Simulation summary

2-atom Ti cluster on the bare NiAl(110) surface, most stable of the structures adsorbed flat
functional: r²SCAN+rVV10
minimum Ti–Ti distance within the cluster: 3.17 angstrom
shortest bond length to surface Ni: 2.45 angstrom
q_B(cluster): 1.44 e
net Hirshfeld spin moment of the cluster: 3.8 μB
adhesion energy of the cluster to the support, without cluster relaxation energy (positive = attractive): 6.69 eV

2-atom titanium nucleus on the clean monoclinic HfO2(-111) surface, most stable of the structures adsorbed flat
functional: r²SCAN+rVV10
minimum Ti–Ti distance within the cluster: 2.91 angstrom
shortest bond length to surface O: 2.04 angstrom
q_B(cluster): 1.32 e
net Hirshfeld spin moment of the cluster: 3.2 μB
adhesion energy of the cluster to the support, without cluster relaxation energy (positive = attractive): 5.19 eV